DFT-r2SCAN run on RaSrPdF6 (space group No. 41) finished: electron effective mass = 27.00 m_e
r2SCAN+rVV10 run on Sr2AuAs (space group No. 225) finished: bulk modulus = 49 GPa
DFT-HSE06 run on Cs3K(O2)3 (space group No. 167) finished: computed band gap = 0.00 eV
DFT-r2SCAN run on Rb2Lu2(Te4O10)(TeO3)2 (space group No. 2) finished: volume = 18.5 Å³/atom